DFT results

PdPtAl [Pnma]
functional: DFT-r2SCAN
number of 4d electrons per palladium atom in filled states: 9.3
centroid of the occupied Pd 4d PDOS (E_F = 0): -3.44 eV
number of 5d electrons per platinum atom in filled states: 9.1
centroid of the occupied Pt 5d PDOS (E_F = 0): -3.61 eV
number of 3p electrons per aluminum atom in filled states: 2.1
centroid of the occupied Al 3p PDOS (E_F = 0): -4.46 eV

La4UN5 [I4]
functional: DFT-r2SCAN
density of states at the Fermi energy including spin-orbit interaction: 0.39 per eV per atom

PuInCaCl6 [No. 163]
functional: r2SCAN+rVV10
μ_0M_s: 0.20 T

La4GeSe2S [No. 74]
functional: r2SCAN+rVV10
real part of the dielectric constant at a wavelength of 633 nm: 3.1
Im(ε) at 633 nm: 6.6